DFT results

Sr2FeMnO6 [Fm-3m] was studied in DFT (LDA), where its calculated band gap E_g equals 0.00 eV.
HfTi3Si4 [Pm] was studied in DFT-PBE, where its density of states within about 0.4 eV of the Fermi energy equals 0.391 states/eV per atom.
LaLuF6 [P2/m] (+1.6% uniaxial strain along [010]) was studied in HSE06@PBE (remark: doubtful: the result may have an error that comes from the set-up or the analysis), where its calculated band gap E_g equals 11.05 eV.
Within DFT (LDA), MoSeTe [P-6m2] is found to have a mean atomic volume of 21.6 Å³/atom.